S in place of one Al atom in the top plane of the Al-terminated NiAl(100) surface / RPBE on rescaled rev-vdW-DF2 geometries (remark: the same calculation in rev-vdW-DF2 missed its lab check on pure metals; metastable, as the impurity lies over 1 eV lower away from the site) / energy change on moving the impurity to this site from an equivalent site 5.7 Å below the surface: -2.40 eV
InP (F-43m), interstitial He at the coherent twin boundary on (111), a rotation twin, charge 0 / PBEsol on rescaled r²SCAN geometries (VASP) (remark: not checked against measurements) / segregation energy at the lowest-energy site in the fault (negative = bound): -0.168 eV
Ag (Fm-3m), Pd replacing Ag at the coherent twin interface with (111) twin plane / r²SCAN (VASP) (remark: not checked against measurements) / E_seg at the site nearest the fault plane, negative for binding: 0.015 eV / segregation energy at the lowest-energy site near the fault (negative = bound): 0.008 eV
Sc-terminated ScSi(010) slab with Mg substituted at one Sc site 2.6 Å below the surface, cell axes ordered c < a < b / RPBE on rescaled rev-vdW-DF2 geometries (remark: the same calculation in rev-vdW-DF2 missed its lab check on pure metals; run without spin, though it may be magnetic; reference state: run without spin, though it may be magnetic) / energy change on moving the impurity to this site from an equivalent site 4.8 Å below the surface: 0.00 eV
niobium substituting for a single silicon atom 3.1 Å beneath the nickel-terminated (100) surface of delta-Ni2Si, indexed with b < a < c / r²SCAN+rVV10 on rescaled rev-vdW-DF2 geometries (remark: the same calculation in rev-vdW-DF2 missed its lab check on pure metals; reference state: metastable, as a structure with a displaced host atom lies lower) / energy change on moving the impurity to this site from an equivalent site 3.5 Å below the surface: -0.06 eV
Ti (P63/mmc), Os_Ti at the (0001) I2 stacking fault / DFT-r2SCAN (remark: not checked against measurements; a lower structure may be missing; this method probably overstates the magnetism) / E_seg at the site nearest the fault plane, negative for binding: -0.073 eV / segregation energy at the lowest-energy site near the fault (negative = bound): -0.181 eV
Sc in place of one Co atom 0.1 Å below the Co/Si-terminated CoSi(100) surface, Sc relaxes off the site / rev-vdW-DF2 (remark: this method missed its lab check on pure metals) / energy change on moving the impurity to this site from an equivalent site 4.3 Å below the surface: -2.39 eV